Simulation summary

1. α-Ga2O3 (R-3c) with Ce on 3.12% of the Ga sites (1.3×10²¹ cm⁻³), periodic array of neutral dopants, at the undoped r2SCAN lattice, no spin-orbit coupling: LAK on r2SCAN geometries (remark: not checked against measurements; dopant states pin the Fermi level, so the carrier count is an estimate; the valence band edge is ill-defined) mean energy of the minority-spin Ce f level in the conduction band (above the valence band edge) 6.58 eV, bottom of the minority-spin Ce f level in the conduction band (above the valence band edge) 6.39 eV, top of the minority-spin Ce f level in the conduction band (above the valence band edge) 7.26 eV, filling of the minority-spin Ce f level in the conduction band 0.0 %, share on Ce of the minority-spin Ce f level in the conduction band 87 %